Relaxed structures from a DFT study of Al(N(CH3)2)3Cl adsorbed on Al/Cu-terminated η2-CuAl(001) (axes b < c < a)

They can include metastable forms and reference structures, such as a clean host or a free molecule. Learned potentials proposed many of the starting structures, and made any amorphous part.

A slab (Al73C6ClCu66H18N3), relaxed in rev-vdW-DF2 with the first 96 atoms held:
167
Lattice="12.7364 0 0 -3.9308 11.6078 0 0 0 30" pbc="T T F"
Al 2.988 1.012 6
Al 9.356 1.012 6
Cu 0.957 2.48 6.026
Cu 7.325 2.48 6.026
Al 1.677 4.881 6
Al 8.045 4.881 6
Cu -0.354 6.35 6.026
Cu 6.015 6.35 6.026
Al 0.367 8.75 6
Al 6.735 8.75 6
Cu -1.664 10.219 6.026
Cu 4.704 10.219 6.026
Al 0.236 0.08 6.053
Al 6.604 0.08 6.053
Al -1.074 3.949 6.053
Al 5.294 3.949 6.053
Al -2.385 7.819 6.053
Al 3.984 7.819 6.053
Cu 3.058 3.192 7.314
Cu 9.426 3.192 7.314
Cu 1.748 7.061 7.314
Cu 8.116 7.061 7.314
Cu 0.438 10.931 7.314
Cu 6.806 10.931 7.314
Cu 5.284 1.789 7.399
Cu 11.652 1.789 7.399
Cu 3.973 5.659 7.399
Cu 10.341 5.659 7.399
Cu 2.663 9.528 7.399
Cu 9.031 9.528 7.399
Al 0.909 2.464 8.638
Al 7.277 2.464 8.638
Al -0.401 6.334 8.638
Al 5.967 6.334 8.638
Al -1.711 10.203 8.638
Al 4.657 10.203 8.638
Al 3.487 1.181 8.86
Al 9.855 1.181 8.86
Al 2.177 5.05 8.86
Al 8.545 5.05 8.86
Al 0.866 8.919 8.86
Al 7.235 8.919 8.86
Al 4.754 3.767 9.083
Al 11.123 3.767 9.083
Al 3.444 7.636 9.083
Al 9.812 7.636 9.083
Al 2.134 11.505 9.083
Al 8.502 11.505 9.083
Cu 1.69 0.572 10.321
Cu 8.059 0.572 10.321
Cu 0.38 4.442 10.321
Cu 6.748 4.442 10.321
Cu -0.93 8.311 10.321
Cu 5.438 8.311 10.321
Cu 2.605 3.039 10.406
Cu 8.974 3.039 10.406
Cu 1.295 6.908 10.406
Cu 7.663 6.908 10.406
Cu -0.015 10.777 10.406
Cu 6.353 10.777 10.406
Al 3.986 1.35 11.72
Al 10.354 1.35 11.72
Al 0.37 2.282 11.668
Al 6.738 2.282 11.668
Cu 4.707 3.75 11.694
Cu 11.075 3.75 11.694
Al 2.676 5.219 11.72
Al 9.044 5.219 11.72
Al -0.941 6.151 11.668
Al 5.427 6.151 11.668
Cu 3.397 7.62 11.694
Cu 9.765 7.62 11.694
Al 1.366 9.088 11.72
Al 7.734 9.088 11.72
Al -2.251 10.02 11.668
Al 4.117 10.02 11.668
Cu 2.086 11.489 11.694
Cu 8.455 11.489 11.694
Cu 1.75 0.593 12.982
Cu 8.119 0.593 12.982
Cu 0.44 4.462 12.982
Cu 6.808 4.462 12.982
Cu -0.87 8.331 12.982
Cu 5.498 8.331 12.982
Cu 2.666 3.059 13.067
Cu 9.034 3.059 13.067
Cu 1.355 6.928 13.067
Cu 7.723 6.928 13.067
Cu 0.045 10.798 13.067
Cu 6.413 10.798 13.067
Al 4.659 3.734 14.305
Al 11.028 3.734 14.305
Al 3.349 7.604 14.305
Al 9.717 7.604 14.305
Al 2.039 11.473 14.305
Al 8.407 11.473 14.305
Al 7.206 2.436 14.523
Al 5.918 6.312 14.542
Al 4.598 10.187 14.543
Al 0.872 2.478 14.633
Al -0.425 6.301 14.632
Al -1.774 10.179 14.553
Al 9.813 1.176 14.744
Al 2.15 5.043 14.686
Al 8.511 5.027 14.742
Al 3.428 1.132 14.764
Al 0.789 8.919 14.763
Al 7.168 8.898 14.779
Cu 4.132 5.715 16.046
Cu 7.568 0.398 16.147
Cu 5.428 1.829 16.063
Cu 6.25 4.271 16.144
Cu 2.802 9.575 16.058
Cu 9.183 9.578 16.071
Cu 1.188 0.456 16.218
Cu 11.78 1.89 16.151
Cu 10.505 5.656 16.153
Cu -1.401 8.094 16.225
Cu 4.956 8.152 16.156
Cu -0.137 4.267 16.28
Al 3.927 3.481 17.079
Cu 2.019 4.988 17.13
Al 2.609 7.352 17.07
Al 9.007 7.359 17.092
Al 1.348 11.235 17.142
Al 7.698 11.233 17.091
Cu 9.665 1.1 17.215
Al 7.728 2.614 17.228
Cu 8.338 4.994 17.208
Cu 3.304 1.123 17.272
Al 6.345 6.464 17.321
Cu 0.686 8.847 17.273
Cu 7.052 8.856 17.299
Al -1.304 10.339 17.307
Al 5.041 10.329 17.326
Al 10.388 3.519 17.525
Al 1.255 2.636 17.599
Al -0.018 6.401 17.605
H -0.201 0.967 19.575
N 0.939 2.781 19.611
N 10.546 3.592 19.571
H 9.549 5.49 19.625
N -0.122 6.077 19.621
H 10.743 1.456 19.674
H -2.072 6.973 19.669
H 2.012 5.921 19.772
H 2.625 4.088 19.852
H 8.529 4.105 20.011
Al -0.405 4.165 20.033
H 1.366 7.547 20.049
H 1.486 0.782 20.076
H 9.138 2.076 20.059
H 2.98 2.366 20.073
C 9.536 4.531 20.148
C 0.6 1.433 20.162
C 10.216 2.268 20.182
C 1.185 6.474 20.235
C -1.129 7.003 20.227
H -0.746 8.034 20.157
C 2.232 3.153 20.27
H 0.301 1.495 21.221
H 9.713 4.683 21.227
H 10.457 2.263 21.258
H 1.172 6.291 21.321
H -1.313 6.759 21.286
H 2.092 3.26 21.357
Cl -0.399 4.16 22.216

A slab (Al73C6ClCu66H18N3), relaxed in rev-vdW-DF2 with the first 96 atoms held:
167
Lattice="12.7364 0 0 -3.9308 11.6078 0 0 0 30" pbc="T T F"
Al 2.988 1.012 6
Al 9.356 1.012 6
Cu 0.957 2.48 6.026
Cu 7.325 2.48 6.026
Al 1.677 4.881 6
Al 8.045 4.881 6
Cu -0.354 6.35 6.026
Cu 6.015 6.35 6.026
Al 0.367 8.75 6
Al 6.735 8.75 6
Cu -1.664 10.219 6.026
Cu 4.704 10.219 6.026
Al 0.236 0.08 6.053
Al 6.604 0.08 6.053
Al -1.074 3.949 6.053
Al 5.294 3.949 6.053
Al -2.385 7.819 6.053
Al 3.984 7.819 6.053
Cu 3.058 3.192 7.314
Cu 9.426 3.192 7.314
Cu 1.748 7.061 7.314
Cu 8.116 7.061 7.314
Cu 0.438 10.931 7.314
Cu 6.806 10.931 7.314
Cu 5.284 1.789 7.399
Cu 11.652 1.789 7.399
Cu 3.973 5.659 7.399
Cu 10.341 5.659 7.399
Cu 2.663 9.528 7.399
Cu 9.031 9.528 7.399
Al 0.909 2.464 8.638
Al 7.277 2.464 8.638
Al -0.401 6.334 8.638
Al 5.967 6.334 8.638
Al -1.711 10.203 8.638
Al 4.657 10.203 8.638
Al 3.487 1.181 8.86
Al 9.855 1.181 8.86
Al 2.177 5.05 8.86
Al 8.545 5.05 8.86
Al 0.866 8.919 8.86
Al 7.235 8.919 8.86
Al 4.754 3.767 9.083
Al 11.123 3.767 9.083
Al 3.444 7.636 9.083
Al 9.812 7.636 9.083
Al 2.134 11.505 9.083
Al 8.502 11.505 9.083
Cu 1.69 0.572 10.321
Cu 8.059 0.572 10.321
Cu 0.38 4.442 10.321
Cu 6.748 4.442 10.321
Cu -0.93 8.311 10.321
Cu 5.438 8.311 10.321
Cu 2.605 3.039 10.406
Cu 8.974 3.039 10.406
Cu 1.295 6.908 10.406
Cu 7.663 6.908 10.406
Cu -0.015 10.777 10.406
Cu 6.353 10.777 10.406
Al 3.986 1.35 11.72
Al 10.354 1.35 11.72
Al 0.37 2.282 11.668
Al 6.738 2.282 11.668
Cu 4.707 3.75 11.694
Cu 11.075 3.75 11.694
Al 2.676 5.219 11.72
Al 9.044 5.219 11.72
Al -0.941 6.151 11.668
Al 5.427 6.151 11.668
Cu 3.397 7.62 11.694
Cu 9.765 7.62 11.694
Al 1.366 9.088 11.72
Al 7.734 9.088 11.72
Al -2.251 10.02 11.668
Al 4.117 10.02 11.668
Cu 2.086 11.489 11.694
Cu 8.455 11.489 11.694
Cu 1.75 0.593 12.982
Cu 8.119 0.593 12.982
Cu 0.44 4.462 12.982
Cu 6.808 4.462 12.982
Cu -0.87 8.331 12.982
Cu 5.498 8.331 12.982
Cu 2.666 3.059 13.067
Cu 9.034 3.059 13.067
Cu 1.355 6.928 13.067
Cu 7.723 6.928 13.067
Cu 0.045 10.798 13.067
Cu 6.413 10.798 13.067
Al 4.659 3.734 14.305
Al 11.028 3.734 14.305
Al 3.349 7.604 14.305
Al 9.717 7.604 14.305
Al 2.039 11.473 14.305
Al 8.407 11.473 14.305
Al 0.827 2.444 14.527
Al 7.269 2.453 14.602
Al -0.478 6.294 14.56
Al 5.901 6.325 14.554
Al -1.768 10.179 14.552
Al 4.654 10.195 14.633
Al 9.836 1.177 14.679
Al 8.501 5.065 14.744
Al 3.415 1.167 14.764
Al 2.103 5.024 14.787
Al 0.811 8.888 14.784
Al 7.185 8.867 14.757
Cu 11.775 1.891 16.05
Cu 5.426 1.845 16.054
Cu 10.516 5.626 16.148
Cu 4.119 5.72 16.07
Cu 2.825 9.575 16.112
Cu 9.184 9.564 16.075
Cu 1.185 0.405 16.17
Cu 7.549 0.389 16.162
Cu -0.11 4.265 16.209
Cu 6.279 4.266 16.166
Cu -1.407 8.129 16.164
Cu 4.937 8.194 16.273
Al 1.294 11.22 17.043
Al 7.622 11.247 17.004
Cu 9.629 1.152 17.112
Al 3.99 3.51 17.145
Al 9.039 7.328 17.12
Cu 8.409 4.915 17.226
Al 2.668 7.37 17.176
Cu 7.071 8.856 17.249
Cu 3.299 1.122 17.271
Al 1.338 2.606 17.271
Cu 2.016 4.994 17.302
Al 0.005 6.461 17.338
Al 6.405 6.458 17.3
Cu 0.683 8.851 17.302
Al -1.329 10.331 17.335
Al 7.587 2.561 17.5
Al 10.414 3.41 17.6
Al 5.051 10.433 17.642
H 6.287 0.414 19.257
H 12.043 1.379 19.311
N 7.309 2.266 19.442
N 10.607 2.938 19.535
N 5.035 10.849 19.595
Al 9.106 1.407 19.662
H 5.243 1.792 19.66
C 6.233 1.34 19.847
H -0.008 2.954 19.803
H 2.983 10.259 19.804
H 7.17 10.903 19.807
C 11.868 2.27 19.933
H 7.778 4.304 19.861
H 6.064 3.885 20.024
H 9.659 4.78 20.055
H 6.445 9.297 20.053
C 7.091 3.521 20.204
C 6.299 10.378 20.23
C 3.942 10.153 20.326
C 10.474 4.134 20.407
H -1.329 4.726 20.364
H 4.166 9.071 20.379
H 6.319 1.084 20.917
H 11.827 1.966 20.993
H 7.232 3.349 21.283
H 6.27 10.572 21.313
H 3.848 10.539 21.354
H 10.286 3.843 21.453
Cl 9.178 1.378 21.881
